Compound & System & Functional & Remark & Result \\
\hline
gaseous MoO2(NMe2) & name: (dimethylamido)dioxomolybdenum & B2GP-PLYP-D3(BJ)//ωB97X-D3(BJ) & not checked against measurements & vertical ionization energy 7.96 eV; adiabatic ionization energy 7.66 eV; vertical electron affinity 1.22 eV; adiabatic electron affinity 1.43 eV; anion vertical detachment energy 1.42 eV \\
gaseous TiCl(NH2)2 & name: diamidochlorotitanium & B2GP-PLYP-D3(BJ)//ωB97X-D3(BJ) & not checked against measurements & vertical ionization energy 7.19 eV; adiabatic ionization energy 7.08 eV \\
gaseous AgCl & name: silver monochloride & B2GP-PLYP-D3(BJ)//ωB97X-D3(BJ) & - & vertical ionization energy 9.96 eV \\
gaseous ZrH & name: zirconium monohydride & ωB97M-V//ωB97X-D3(BJ) & not checked against measurements; a ground state's spin is unsure & vertical ionization energy 6.43 eV; adiabatic ionization energy 6.42 eV; vertical electron affinity 0.73 eV; adiabatic electron affinity 0.76 eV \\
gaseous SnMeI & name: iodo(methyl)tin & B2GP-PLYP-D3(BJ)//ωB97X-D3(BJ) & not checked against measurements & vertical ionization energy 8.40 eV; adiabatic ionization energy 8.22 eV; adiabatic electron affinity 1.33 eV \\
gaseous Ir(C5Me5)(C2H4) & name: (ethylene)(pentamethylcyclopentadienyl)iridium & PBE0-D3(BJ)//ωB97X-D3(BJ) & not checked against measurements & vertical ionization energy 6.46 eV; adiabatic ionization energy 6.08 eV; vertical electron affinity 0.28 eV; adiabatic electron affinity 0.59 eV; anion vertical detachment energy 0.77 eV \\
gaseous MgH(NHMe) & name: hydrido(methylamido)magnesium & ωB97M-V//ωB97X-D3(BJ) & not checked against measurements & vertical ionization energy 8.04 eV; adiabatic ionization energy 7.73 eV; adiabatic electron affinity 0.07 eV; anion vertical detachment energy 0.58 eV \\
gaseous SnCl3Br & name: bromotrichlorotin & ωB97M-V//ωB97X-D3(BJ) & not checked against measurements & vertical ionization energy 11.38 eV; adiabatic ionization energy 10.81 eV; vertical electron affinity 1.34 eV; adiabatic electron affinity 2.50 eV; anion vertical detachment energy 3.67 eV \\
gaseous ZrCpH & name: (cyclopentadienyl)hydridozirconium & ωB97M-V//ωB97X-D3(BJ) & not checked against measurements & vertical ionization energy 6.05 eV; adiabatic ionization energy 5.94 eV; vertical electron affinity 0.35 eV \\
gaseous SiMe3(NHSiMe3) & name: hexamethyldisilazane (HMDS) & PBE0-D3(BJ)//ωB97X-D3(BJ) & not checked against measurements & vertical ionization energy 8.40 eV; adiabatic ionization energy 8.04 eV \\
gaseous HfOBr & name: bromooxohafnium & CCSD(T)//ωB97X-D3(BJ) & not checked against measurements & vertical ionization energy 7.62 eV; adiabatic ionization energy 7.56 eV; vertical electron affinity 2.06 eV; adiabatic electron affinity 2.16 eV; anion vertical detachment energy 2.22 eV \\
gaseous HF & name: hydrogen fluoride & ωB97M-V//ωB97X-D3(BJ) & - & vertical ionization energy 16.10 eV \\